Compound & Case & Method & Remark & Frequency at which the cumulative κ_L reaches 50% of its total [THz] & Phonon mean free path (MFP) at which cumulative κ reaches 50% of the total [nm] \\
\hline
rocksalt magnesia & Re on the Mg site, charge +2, 3 unpaired electrons, no free-carrier scattering, 1e20 defects/cm³, 300 K, relaxation-time approximation & r²SCAN + T-matrix and Boltzmann transport & this method missed its lab check on dopants that give free carriers; the defect's scattering is probably a little low; leaves out scattering by the defect's spin or reorientation & 6.9 & 20 \\